The neutral point defect Si_Mo in Ta3MoSi2 in No. 42 (36-atom simulation cell, with respect to the elemental phases) was studied in PET-OMat-S (machine-learned potential), where its defect formation enthalpy ΔH_f equals 1.83 eV.
Within DFT (LDA), W2V2S5Te3 in No. 6 is found to have a calculated energy gap of 0.00 eV.
BaMg2AgSi in No. 107 was studied in PET-OMat-S (machine-learned potential), where its atomic volume equals 25.6 A^3/atom.
A 2D slab of WMoS3Se was studied in DFT-PBEsol, where its calculated energy gap equals 1.79 eV.
ZnSnWO6 in No. 163 was studied in DFT-r2SCAN, where its electron effective mass m* equals 1.28 mₑ.
The (10-10) surface of Mg2Ga in R32 (4.6 Å film) was studied in HSE12, where its E_vac − E_F equals 3.83 eV.
Within DFT-r2SCAN, a neutral O interstitial in HfMoAs in P31m (27-atom cell) is found to have a maximum host-atom displacement Δr_max of 0.173 Å.
BeAg2SnTeS3 in No. 1 was studied in DFT-PBEsol, where its ΔH_f equals -0.36 eV per atom.